Q: What does r²SCAN + spin-orbit coupling give for Ni$_{2}$MnIn (space group I4/mmm, #139)?
A: The orbital moment per Mn atom (M ∥ c) is 0.018 μ_B and the μ$_{orb}$ of Mn (spins ∥ a) is 0.017 μ_B.